When a V atom (in Cl2HOV; bonded to O and 2 Cl, and to O of the surface) of the adsorbed product of the step O-VCl3* + H2O → O-VCl2(OH)* + HCl (earlier: VCl4 binds at O-H and loses Cl as HCl) on α-cristobalite SiO2 (101) with silanol number αOH = 4.9 nm⁻² (single silanols) (0.61 nm⁻² coverage) is calculated with PBEsol ΔSCF on r2SCAN+rVV10 geometries (remark: its lab check passed, but had no case like this; its calibration, in a metal, may not carry over; the product may have lower forms; less sure, as electrons probably drifted into a level that the hole pulls down; about the mean of a spin-split line; less sure for a transition metal in a compound), the V 2p3/2 binding energy (referenced to the vacuum level of the adsorbate-free surface, calibrated to one measured line) is 522.00 eV.